Simulation summary

Pd₂Ag₅ in C2/m, neutral Pd_{Ag} (site 1 of 3), 28-atom host supercell | r²SCAN | mean outward shift of the defect site's first shell of neighbours: -0.016 Å | largest shift of a host atom: 0.023 Å
Na₂SnBr₄ in Cmmm, neutral V_{Br} (4-fold site), 28-atom host supercell | HSE06 | mean outward shift of the defect site's first shell of neighbours: -0.019 Å | largest shift of a host atom: 0.331 Å